DFT results

DFT-PBEsol predicts that trigonal AlGa₃N₃P (space group P3m1) (shear strain of +3% between the [11-20] and [1-100] directions) has a ⟨dNN⟩ of 1.978 Å, a shortest bond length from Ga to its first coordination sphere of 1.950 Å and a maximum distance from Ga to its first-shell neighbors of 2.214 Å.
MACE-MPA-0 (machine-learned potential) predicts that trigonal AlGaBN₃ (space group P3m1) (remark: without LO-TO splitting) has a highest optical phonon frequency at Γ of 1097 1/cm.